- C substituting for O, with H added, near the a-Al2O3/a-InGa3Zn2O8 interface, 1.0 angstroms inside the InGa3Zn2O8 (amorphous) from interface 1: hybrid DFT (HSE06) (remark: one site in one model; shallow levels aren't counted; the passivant doesn't stay bonded at the defect; includes a wider rearrangement of the stack; its depth differs with its charge) stable charge q between the valence and conduction band edges of a-InGa3Zn2O8 7 e